Relaxed structures from a DFT study of these cases:
- a Zn vacancy near the interface of amorphous HfO2 on amorphous InGaZn4O7
- a Zn vacancy with added 2 H near the interface of amorphous HfO2 on amorphous InGaZn4O7

They can include metastable forms and reference structures, such as a clean host or a free molecule. Learned potentials proposed many of the starting structures, and made any amorphous part.

A periodic cell (Ga11H2Hf40In11O157Zn43, charge +3, net moment 1 μB), relaxed in r2SCAN:
264
Lattice="11 0 0 0 11 0 0 0 26.5684" pbc="T T T"
O 4.419 8.615 0.184
O 0.014 7.086 0.508
O 3.031 6.455 0.649
In 1.485 2.473 0.912
O 6.796 8.954 0.94
O 9.783 9.448 0.86
Zn 7.336 7.077 1.061
Zn 0.227 10.738 1.058
O 6.193 5.497 1.3
Zn 2.885 8.323 1.442
Zn 5.877 1.805 1.507
O 1.347 4.454 1.524
In 8.046 10.491 1.528
O 5.184 10.98 1.518
O 1.886 9.903 1.591
O 10.873 1.513 2.04
Zn 4.429 5.907 1.981
Zn 3.35 0.018 2.211
O 7.795 1.416 2.208
Zn 10.229 7.853 2.165
Zn 5.564 9.165 2.512
O 2.616 1.791 2.55
O 8.903 4.056 2.614
Ga 9.293 2.292 2.745
O 5.365 3.207 2.709
Zn 6.921 4.31 2.679
O 8.461 7.175 2.715
O 4.327 7.751 2.861
Zn 1.46 5.107 3.319
O 7.094 9.947 3.611
O 3.441 5.399 3.668
O 0.101 6.474 3.652
Zn 0.943 1.729 3.784
In 3.687 3.137 3.85
O 10.226 9.103 4.019
O 4.027 10.42 4.02
In 9.052 5.604 4.062
Zn 8.18 8.515 4.267
Zn 5.791 0.092 4.535
O 9.859 1.754 4.497
O 1.659 3.433 4.501
Ga 3.673 7.101 4.5
O 7.11 4.743 4.618
O 2.199 8.303 4.666
Ga 0.41 7.869 4.83
Zn 10.001 10.842 4.819
O 4.941 1.873 5.122
O 1.264 0.278 5.216
Ga 2.72 10.015 5.196
Zn 6.294 3.217 5.409
O 8.198 7.116 5.584
O 9.937 4.809 5.835
O 4.9 7.25 5.893
Zn 6.5 6.027 6.033
Zn 9.425 2.923 6.072
Zn 0.917 4.44 6.053
O 2.111 5.885 6.335
O 9.036 10.513 6.477
O 0.05 7.797 6.628
O 6.038 10.712 6.552
O 5.282 4.372 6.73
Ga 1.097 1.234 6.818
O 7.67 2.355 6.806
Zn 4.53 1.103 6.861
O 3.36 9.766 6.924
O 0.21 2.791 7.048
Zn 5.224 8.893 6.973
Ga 7.643 0.492 7.132
Zn 3.838 5.517 7.068
In 9.304 6.392 7.23
Zn 10.243 9.347 7.489
O 2.724 1.232 7.707
Zn 1.665 7.19 7.767
O 7.373 5.609 7.976
O 0.435 10.873 7.956
In 6.492 3.655 8.373
O 5.18 1.991 8.502
Ga 2.494 10.417 8.542
O 3.489 6.656 8.634
O 10.584 5.567 8.684
O 9.386 8.019 8.74
O 6.09 8.34 8.758
Zn 0.261 3.748 8.905
O 7.624 0.227 9.013
Zn 3.352 2.564 9.109
O 1.877 8.678 9.136
O 2.143 4.011 9.223
In 7.939 9.191 9.548
Zn 5.671 0.444 9.569
Zn 4.072 8.325 9.558
O 4.102 10.306 9.63
Ga 0.006 0.582 9.662
In 6.27 6.394 9.671
O 10.315 2.227 9.797
O 5.13 4.6 9.935
O 1.721 0.153 10.23
Ga 9.939 6.347 10.219
O 7.397 3.392 10.332
In 3.195 5.439 10.351
Zn 7.963 1.581 10.594
O 10.095 10.254 10.57
O 8.083 6.461 10.831
In 0.86 9.066 10.935
O 3.6 2.245 11.072
O 4.628 7.079 11.052
O 0.089 7.238 11.326
O 6.152 1.067 11.363
Zn 5.485 3.065 11.36
O 10.188 4.703 11.365
In 3.478 0.199 11.578
Zn 8.229 4.597 11.604
O 7.638 9.279 11.561
H 5.87 9.519 11.583
Zn 10.397 2.796 11.664
O 5.02 9.604 12.082
Zn 2.3 3 12.23
O 2.196 4.998 12.175
Zn 8.99 10.53 12.223
O 8.92 1.574 12.36
Zn 8.017 7.631 12.563
O 2.663 7.705 12.58
O 1.705 10.203 12.63
Zn 0.161 5.738 12.781
Ga 4.736 7.89 12.756
O 0.68 2.179 12.943
Zn 6.228 0.129 13.149
O 5.043 3.987 13.161
O 6.277 7.051 13.438
O 4.192 0.702 13.507
O 8.125 4.377 13.549
H 1.972 9.753 13.468
O 9.496 6.863 13.59
O 1.888 7.545 13.64
Zn 0.404 0.344 13.807
Zn 3.343 4.955 13.752
Ga 8.346 2.545 13.924
O 9.896 10.072 13.872
Zn 6.344 5.119 13.992
O 6.653 1.896 14.118
O 7.066 9.629 14.184
O 2.79 3.075 14.284
Zn 10.543 8.279 14.455
O 10.856 4.779 14.596
O 4.379 8.479 14.577
Hf 4.767 2.377 14.672
Hf 0.81 2.984 14.956
Zn 3.889 10.506 15.006
O 9.738 2.235 15.124
O 2.144 9.743 15.235
Hf 9.127 5.705 15.369
O 3.083 5.8 15.434
O 0.993 1.037 15.528
Hf 6.246 7.941 15.495
Hf 8.466 10.007 15.595
O 6.879 5.98 15.759
Hf 2.684 7.793 15.828
O 8.668 7.902 15.822
O 0.647 7.56 15.92
O 4.813 0.856 16.116
O 4.994 3.846 16.076
O 8.266 4.014 16.235
O 7.811 0.742 16.374
O 10.304 9.784 16.459
O 6.701 9.471 16.745
O 1.663 3.473 16.757
O 4.756 7.464 16.844
Hf 1.19 10.591 16.971
Hf 8.974 2.268 17.097
Hf 3.282 4.63 17.119
O 9.808 6.001 17.299
Hf 6.623 4.599 17.426
Hf 10.352 7.939 17.541
Hf 6.094 0.247 17.587
O 2.515 8.925 17.591
O 10.403 0.989 18.024
O 2.136 0.922 18.069
O 10.247 3.524 18.195
O 2.825 6.268 18.2
O 7.346 2.853 18.251
Hf 0.969 2.413 18.545
O 4.864 4.413 18.496
Hf 4.061 8.035 18.594
O 8.762 8.623 18.683
O 0.227 9.561 18.709
O 4.875 9.962 18.712
O 7.557 5.795 18.751
O 7.635 0.316 18.941
O 5.226 1.591 19.17
O 2.371 3.875 19.182
Hf 9.448 5.118 19.239
O 0.424 7.059 19.297
Hf 9.465 10.586 19.502
O 5.649 7.502 19.807
Hf 4.26 3.3 20.094
Hf 1.84 5.696 20.101
Hf 7.705 7.783 20.195
Hf 7.281 1.99 20.304
Hf 4.418 0.041 20.384
O 8.633 3.676 20.434
O 2.913 7.627 20.439
Hf 1.129 8.848 20.357
O 2.483 10.361 20.429
O 0.715 2.065 20.524
O 9.108 1.168 20.725
O 10.975 4.771 20.674
O 9.005 6.478 20.885
O 3.413 1.693 21.123
O 5.963 3.443 21.096
O 3.626 5.063 21.147
O 8.62 9.444 21.068
O 0.004 10.43 21.079
O 6.208 0.52 21.346
Hf 10.083 2.764 21.57
Hf 4.805 7.425 21.686
Hf 1.662 0.726 21.825
O 4.677 9.514 21.788
O 0.037 8.044 22.028
O 6.762 8.146 22.135
O 1.47 6.021 22.248
Hf 10.236 5.972 22.48
O 7.896 2.496 22.633
O 5.868 5.937 22.599
Hf 9.875 9.845 22.769
Hf 6.373 10.168 22.825
O 10.917 1.24 22.908
O 1.822 9.748 22.949
O 1.83 3.363 23.011
Hf 6.632 4.081 22.963
Hf 3.056 4.784 23.135
O 10.36 4.004 23.166
O 3.604 7.26 23.31
O 8.316 5.492 23.428
O 8.238 10.84 23.434
Hf 1.581 7.757 23.468
O 4.695 3.542 23.647
O 8.918 8.213 23.705
O 2.393 1.066 23.778
Hf 7.158 7.12 24.042
O 5.712 0.603 24.197
O 0.003 6.724 24.424
Hf 0.626 2.502 24.485
O 5.941 8.854 24.515
Hf 7.844 1.484 24.622
O 10.861 9.636 24.63
Hf 4.08 1.962 24.893
O 7.258 3.544 24.942
Zn 9.206 4.14 24.885
O 2.508 5.718 24.863
Hf 1.901 10.463 24.963
O 9.617 2.072 25.053
O 5.657 6.108 25.214
O 2.236 8.453 25.269
Hf 3.986 7.189 25.462
Hf 9.917 8.091 25.613
O 2.439 2.931 25.669
O 0.023 4.107 25.735
O 3.695 0.065 25.761
O 8.214 7.068 25.87
O 0.866 0.863 26.053
Hf 5.558 10.185 26.116
O 7.357 0.285 26.212
Zn 5.979 4.398 26.222
O 5.19 2.597 26.402
Hf 1.175 5.596 26.443

A periodic cell (Ga11H2Hf40In11O157Zn43, charge +3, net moment 1 μB), relaxed in r2SCAN:
264
Lattice="11 0 0 0 11 0 0 0 26.5684" pbc="T T T"
O 4.416 8.617 0.204
O 0.011 7.091 0.516
O 3.024 6.456 0.662
O 9.773 9.46 0.848
In 1.492 2.465 0.912
O 6.806 8.959 0.918
Zn 7.337 7.076 1.051
Zn 0.229 10.736 1.057
O 6.191 5.51 1.286
Zn 5.854 1.798 1.5
O 1.345 4.443 1.533
Zn 2.876 8.318 1.461
In 8.039 10.5 1.522
O 1.877 9.897 1.612
O 5.164 10.968 1.55
O 10.866 1.514 2.031
Zn 4.426 5.888 1.981
O 7.773 1.416 2.22
Zn 10.209 7.862 2.154
Zn 3.335 10.999 2.263
Zn 5.574 9.13 2.479
O 2.604 1.784 2.563
O 5.317 3.259 2.624
O 8.887 4.053 2.597
Ga 9.284 2.291 2.728
Zn 6.912 4.304 2.65
O 8.448 7.169 2.705
O 4.335 7.74 2.875
Zn 1.448 5.083 3.332
O 0.082 6.444 3.643
O 7.071 9.93 3.602
O 3.431 5.385 3.659
Zn 0.933 1.733 3.783
In 3.691 3.141 3.835
In 9.056 5.596 4.045
O 10.201 9.082 3.98
O 3.969 10.45 4.105
Zn 8.168 8.51 4.256
Zn 5.771 0.071 4.511
O 9.842 1.756 4.478
O 1.668 3.42 4.535
Ga 3.645 7.077 4.496
O 7.099 4.766 4.588
O 2.166 8.278 4.568
Ga 0.384 7.854 4.796
Zn 9.987 10.832 4.776
O 5.018 1.901 5.041
O 1.17 0.199 5.164
Ga 2.652 9.961 5.222
Zn 6.342 3.24 5.405
O 8.219 7.11 5.569
O 9.954 4.796 5.823
O 4.882 7.224 5.903
Zn 6.51 6.041 5.998
Zn 9.397 2.914 6.051
Zn 0.942 4.448 6.091
O 2.134 5.943 6.3
O 8.961 10.489 6.397
O 0.08 7.824 6.611
O 5.945 10.71 6.556
O 5.236 4.343 6.725
Ga 1.044 1.17 6.76
Zn 4.589 1.267 6.803
O 7.632 2.34 6.802
O 0.167 2.729 7.015
Zn 3.842 5.553 7.042
Zn 5.175 8.895 6.967
O 3.131 9.404 6.96
Ga 7.593 0.466 7.102
In 9.333 6.389 7.212
O 2.761 1.085 7.443
Zn 10.17 9.35 7.437
Zn 1.852 7.497 7.589
O 7.371 5.557 7.885
O 0.382 10.837 7.923
In 6.384 3.646 8.392
O 5.078 1.997 8.543
Ga 2.496 10.423 8.521
O 10.409 5.414 8.707
O 3.42 6.665 8.682
O 9.321 8.033 8.664
O 6.061 8.353 8.764
Zn 0.062 3.602 8.865
O 7.602 0.222 8.975
O 1.986 3.799 9.054
Zn 3.098 2.245 9.171
O 1.892 8.764 9.264
In 6.407 6.42 9.539
Zn 5.667 0.467 9.603
Ga 0.033 0.553 9.646
Zn 4.062 8.319 9.58
In 7.966 9.231 9.574
O 4.101 10.304 9.621
O 10.119 2.114 9.825
O 1.851 0.643 9.94
O 5.086 4.782 9.987
In 2.968 5.217 10.132
O 7.312 3.431 10.336
Ga 9.922 6.181 10.277
Zn 8.042 1.636 10.547
O 10.175 10.221 10.582
O 8.09 6.431 10.852
In 0.834 8.935 11.049
O 3.682 2.286 11.1
O 4.885 7.169 11.177
O 6.251 1.081 11.349
H 4.822 6.207 11.318
O 0.138 7.067 11.308
Zn 5.509 3.063 11.392
O 10.14 4.593 11.417
In 3.416 0.2 11.572
O 7.715 9.295 11.589
H 5.95 9.533 11.611
Zn 10.444 2.691 11.704
Zn 8.173 4.561 11.669
O 2.239 4.97 12.087
O 5.075 9.648 12.061
Zn 2.368 2.964 12.286
Zn 9.098 10.568 12.266
O 8.913 1.582 12.397
O 1.768 10.194 12.371
Zn 8.011 7.643 12.593
O 2.805 7.655 12.633
Zn 0.125 5.656 12.814
Ga 4.787 8.048 12.927
O 0.756 2.176 12.956
Zn 6.256 0.176 13.137
O 5.06 4.044 13.159
O 4.195 0.741 13.496
O 6.284 7.094 13.534
O 8.11 4.383 13.605
O 9.486 6.834 13.593
Zn 3.339 4.987 13.719
O 1.973 7.612 13.656
O 9.992 10.032 13.899
Zn 0.857 10.917 13.925
Ga 8.359 2.544 13.959
O 6.651 1.928 14.123
Zn 6.33 5.131 14.087
O 7.096 9.674 14.194
O 2.82 3.117 14.318
Zn 10.529 8.233 14.471
O 10.858 4.757 14.603
Hf 4.774 2.397 14.686
O 4.414 8.599 14.694
Hf 0.794 2.912 14.927
Zn 3.842 10.562 14.994
O 9.738 2.247 15.172
O 2.101 9.788 15.292
Hf 9.135 5.687 15.39
O 3.105 5.851 15.407
O 1.006 1.014 15.551
Hf 6.308 7.969 15.578
Hf 8.515 10.055 15.58
O 6.916 5.997 15.817
Hf 2.674 7.83 15.849
O 8.67 7.929 15.824
O 0.649 7.559 15.932
O 4.812 0.889 16.128
O 5.02 3.894 16.067
O 8.268 4.018 16.273
O 7.812 0.775 16.366
O 10.305 9.794 16.516
O 1.665 3.481 16.747
O 6.757 9.508 16.784
O 4.797 7.457 16.884
Hf 8.976 2.276 17.135
Hf 3.276 4.655 17.085
Hf 1.188 10.617 17.053
O 9.802 6.014 17.318
Hf 6.623 4.621 17.46
Hf 6.104 0.274 17.589
Hf 10.352 7.952 17.564
O 2.519 8.944 17.618
O 10.438 1 18.035
O 2.167 0.954 18.112
O 10.244 3.537 18.233
O 2.815 6.286 18.183
O 7.348 2.88 18.286
Hf 0.985 2.449 18.545
O 4.846 4.423 18.488
Hf 4.069 8.043 18.608
O 8.766 8.624 18.709
O 0.229 9.565 18.749
O 4.887 9.974 18.714
O 7.555 5.822 18.789
O 7.66 0.355 18.933
O 5.233 1.603 19.179
O 2.369 3.899 19.189
Hf 9.447 5.134 19.263
O 0.423 7.068 19.317
Hf 9.466 10.595 19.52
O 5.647 7.512 19.826
Hf 4.257 3.31 20.091
Hf 1.843 5.709 20.105
Hf 7.702 7.786 20.211
Hf 7.283 2.007 20.325
Hf 4.42 0.051 20.383
O 2.917 7.629 20.448
Hf 1.132 8.852 20.394
O 2.485 10.367 20.438
O 0.726 2.081 20.531
O 8.631 3.699 20.469
O 9.116 1.186 20.736
O 10.978 4.781 20.692
O 9.01 6.493 20.905
O 3.416 1.703 21.127
O 5.957 3.462 21.097
O 8.61 9.465 21.082
O 0.004 10.441 21.098
O 3.623 5.07 21.155
O 6.213 0.521 21.344
Hf 10.099 2.776 21.572
Hf 4.799 7.439 21.701
Hf 1.664 0.737 21.826
O 4.676 9.526 21.793
O 0.027 8.052 22.049
O 6.76 8.155 22.148
O 1.47 6.033 22.258
Hf 10.237 5.974 22.491
O 7.87 2.494 22.642
O 5.865 5.949 22.605
Hf 9.869 9.86 22.783
Hf 6.375 10.176 22.828
O 10.918 1.25 22.916
O 1.83 9.743 22.948
O 1.828 3.372 23.022
Hf 6.629 4.094 22.965
Hf 3.053 4.795 23.142
O 10.355 4.005 23.18
O 3.599 7.265 23.324
O 8.314 5.504 23.431
Hf 1.573 7.761 23.487
O 8.235 10.854 23.451
O 4.694 3.554 23.65
O 8.905 8.236 23.724
O 2.395 1.068 23.775
Hf 7.152 7.126 24.05
O 5.701 0.607 24.193
O 10.994 6.727 24.434
Hf 0.618 2.51 24.492
O 5.931 8.863 24.524
Hf 7.831 1.501 24.628
O 10.869 9.635 24.632
Hf 4.076 1.965 24.881
O 7.259 3.563 24.947
Zn 9.201 4.152 24.897
O 2.499 5.726 24.874
Hf 1.901 10.468 24.96
O 9.607 2.077 25.061
O 5.649 6.116 25.216
O 2.237 8.462 25.282
Hf 3.98 7.195 25.476
Hf 9.91 8.096 25.617
O 2.437 2.933 25.671
O 0.017 4.112 25.745
O 3.689 0.071 25.766
O 8.218 7.055 25.87
O 0.864 0.863 26.053
Hf 5.545 10.191 26.117
O 7.33 0.308 26.224
Zn 5.968 4.399 26.221
O 5.196 2.589 26.384
Hf 1.17 5.596 26.457

A periodic cell (Ga11H2Hf40In11O157Zn43, charge +3, net moment 1 μB), relaxed in r2SCAN:
264
Lattice="11 0 0 0 11 0 0 0 26.5684" pbc="T T T"
O 4.394 8.625 0.234
O 0.011 7.094 0.515
O 3.014 6.457 0.685
O 9.772 9.463 0.843
In 1.522 2.443 0.914
O 6.805 8.941 0.918
Zn 7.358 7.069 1.064
Zn 0.241 10.725 1.067
O 6.214 5.505 1.296
Zn 5.906 1.776 1.471
O 1.341 4.418 1.531
Zn 2.879 8.307 1.53
In 8.036 10.483 1.537
O 5.187 10.957 1.558
O 1.877 9.891 1.654
O 10.912 1.494 2.046
Zn 4.464 5.92 1.984
Zn 10.244 7.886 2.147
Zn 3.359 10.99 2.25
O 7.819 1.396 2.253
O 2.66 1.785 2.545
O 8.966 4.04 2.548
Zn 5.575 9.102 2.497
O 5.415 3.217 2.624
Zn 6.987 4.287 2.617
Ga 9.334 2.276 2.737
O 8.495 7.164 2.695
O 4.333 7.723 2.923
Zn 1.513 5.074 3.308
O 3.493 5.342 3.626
O 0.157 6.458 3.614
O 7.096 9.904 3.596
Zn 0.993 1.733 3.775
In 3.772 3.127 3.809
In 9.154 5.58 3.995
O 10.24 9.098 3.961
O 4.02 10.475 4.094
Zn 8.216 8.505 4.251
Zn 5.827 0.086 4.49
O 9.904 1.764 4.495
O 1.753 3.407 4.517
O 2.2 8.303 4.524
O 7.22 4.735 4.55
Ga 3.62 7.006 4.562
Ga 0.428 7.881 4.763
Zn 10.049 10.84 4.79
O 5.093 1.905 5.039
O 1.22 0.21 5.152
Ga 2.696 9.971 5.188
Zn 6.442 3.224 5.385
O 8.34 7.099 5.543
O 10.113 4.8 5.766
Zn 6.633 6.029 5.915
O 5.002 7.237 5.869
Zn 1.105 4.49 6.036
Zn 9.509 2.942 6.07
O 2.338 6.016 6.151
O 9.02 10.434 6.398
O 6.01 10.715 6.545
O 0.171 7.826 6.596
Ga 1.126 1.196 6.742
O 5.359 4.364 6.685
Zn 4.649 1.27 6.793
O 7.734 2.326 6.782
Zn 5.22 8.915 6.929
O 3.158 9.387 6.922
O 0.308 2.786 7.015
Zn 4.023 5.634 7.03
Ga 7.67 0.454 7.079
In 9.514 6.367 7.149
O 2.829 1.078 7.434
Zn 1.991 7.581 7.531
Zn 10.25 9.33 7.46
O 7.619 5.446 7.752
O 0.431 10.866 7.892
In 6.465 3.623 8.375
O 5.146 1.991 8.531
Ga 2.541 10.405 8.499
O 3.556 6.825 8.567
O 10.578 5.463 8.707
O 9.376 7.983 8.71
O 6.21 8.445 8.771
Zn 0.273 3.663 8.857
O 7.686 0.243 8.957
O 2.206 3.901 9.043
Zn 3.186 2.25 9.187
O 1.841 8.79 9.244
In 6.71 6.508 9.253
O 4.148 10.296 9.519
Zn 5.707 0.425 9.557
Ga 0.12 0.574 9.618
O 5.379 4.991 9.718
Zn 4.297 8.37 9.661
In 8.127 9.308 9.651
O 10.258 2.167 9.77
O 1.932 0.662 9.925
In 3.341 5.31 10.01
Ga 9.958 6.245 10.231
O 7.259 3.295 10.368
Zn 8.113 1.567 10.512
O 10.201 10.237 10.507
O 8.114 6.473 10.827
In 0.841 8.88 11.043
O 3.776 2.258 11.109
O 4.436 7.01 11.226
O 6.331 0.901 11.33
H 5.177 6.389 11.305
O 10.072 4.613 11.351
O 0.104 7.029 11.432
Zn 8.074 4.571 11.542
In 3.384 0.125 11.582
Zn 10.476 2.73 11.637
Zn 5.639 2.756 11.617
O 7.873 9.377 11.666
H 1.684 5.555 11.928
O 2.481 4.996 11.972
O 4.777 9.593 12.039
O 8.982 1.578 12.342
O 1.587 10.282 12.34
Zn 9.33 10.622 12.285
Zn 2.523 2.818 12.405
O 2.515 7.729 12.732
Zn 7.844 7.752 12.726
Zn 6.419 10.504 12.662
O 0.757 2.401 12.95
Ga 4.544 8.037 12.901
Zn 10.486 5.591 12.953
O 5.045 3.991 13.134
O 3.886 0.871 13.524
O 8.094 4.349 13.479
O 6.069 7.037 13.45
O 9.289 6.912 13.732
Zn 3.43 4.987 13.788
O 1.753 7.685 13.805
Ga 8.321 2.517 13.885
Zn 6.351 5.099 14.012
O 9.974 9.994 13.973
Zn 0.868 10.87 14.015
O 6.614 1.925 14.057
O 7.112 9.4 14.187
O 2.784 3.217 14.384
Zn 10.588 8.2 14.478
Hf 4.784 2.32 14.684
O 10.74 4.812 14.714
O 4.311 8.58 14.715
Hf 0.737 2.959 14.94
Zn 3.81 10.556 14.933
O 9.674 2.263 15.145
O 3.067 5.885 15.419
O 2.058 9.804 15.357
O 0.958 1.054 15.558
Hf 9.062 5.757 15.579
Hf 6.178 7.935 15.554
Hf 8.486 9.968 15.622
O 6.859 5.993 15.767
Hf 2.616 7.838 15.937
O 0.599 7.562 16.029
O 8.691 7.893 16.019
O 4.798 0.838 16.124
O 4.961 3.88 16.061
O 8.226 4.042 16.297
O 7.79 0.715 16.359
O 10.26 9.823 16.568
O 1.571 3.524 16.778
O 6.676 9.471 16.752
O 4.726 7.456 16.914
Hf 8.927 2.255 17.103
Hf 3.215 4.652 17.076
Hf 1.144 10.66 17.099
Hf 6.537 4.577 17.441
O 9.817 6.015 17.446
Hf 6.07 0.24 17.596
Hf 10.323 7.984 17.637
O 2.484 8.979 17.684
O 10.389 1.01 18.047
O 2.113 1.012 18.135
O 2.76 6.297 18.177
O 7.276 2.84 18.251
O 10.143 3.514 18.257
O 4.772 4.409 18.488
Hf 0.909 2.49 18.578
Hf 4.031 8.05 18.653
O 7.47 5.78 18.755
O 8.731 8.667 18.774
O 0.201 9.603 18.79
O 4.867 9.967 18.751
O 7.617 0.34 18.94
O 5.19 1.595 19.195
O 2.306 3.915 19.219
Hf 9.334 5.105 19.297
O 0.434 7.136 19.382
Hf 9.43 10.611 19.547
O 5.62 7.516 19.856
Hf 4.2 3.317 20.105
Hf 1.796 5.727 20.122
Hf 7.22 1.997 20.31
Hf 7.656 7.829 20.26
Hf 4.391 0.058 20.414
Hf 1.108 8.873 20.439
O 8.543 3.682 20.5
O 2.9 7.638 20.477
O 2.454 10.396 20.454
O 0.654 2.098 20.562
O 10.909 4.801 20.698
O 9.05 1.188 20.755
O 8.95 6.503 20.899
O 3.375 1.717 21.142
O 5.909 3.453 21.106
O 8.528 9.51 21.143
O 10.954 10.455 21.125
O 3.586 5.076 21.168
O 6.181 0.537 21.373
Hf 10.017 2.766 21.617
Hf 4.764 7.445 21.733
Hf 1.624 0.762 21.833
O 4.664 9.533 21.818
O 10.97 8.059 22.075
O 6.727 8.142 22.18
O 1.432 6.04 22.266
Hf 10.203 5.978 22.484
O 5.816 5.945 22.637
O 7.861 2.505 22.68
Hf 9.842 9.882 22.822
Hf 6.389 10.175 22.838
O 10.879 1.25 22.948
O 1.794 9.736 22.935
O 1.798 3.377 23.037
Hf 6.602 4.097 22.963
O 10.322 4.013 23.198
Hf 3.028 4.799 23.157
O 3.559 7.264 23.343
O 8.284 5.524 23.41
Hf 1.53 7.761 23.504
O 8.222 10.886 23.499
O 4.669 3.555 23.656
O 2.385 1.065 23.769
O 8.847 8.28 23.772
Hf 7.12 7.12 24.083
O 5.689 0.606 24.208
O 10.951 6.729 24.433
Hf 0.591 2.521 24.512
O 5.911 8.868 24.538
O 10.863 9.627 24.645
Hf 7.803 1.525 24.666
Hf 4.067 1.959 24.879
Zn 9.177 4.179 24.917
O 2.47 5.729 24.89
O 7.239 3.598 24.956
Hf 1.888 10.472 24.953
O 9.581 2.094 25.098
O 5.616 6.132 25.248
O 2.219 8.473 25.287
Hf 3.945 7.208 25.501
Hf 9.886 8.092 25.628
O 2.424 2.933 25.666
O 10.998 4.125 25.748
O 3.67 0.071 25.779
O 8.219 7.004 25.878
O 0.854 0.859 26.054
Hf 5.53 10.189 26.129
Zn 5.945 4.407 26.234
O 7.3 0.331 26.264
O 5.189 2.587 26.38
Hf 1.159 5.588 26.477
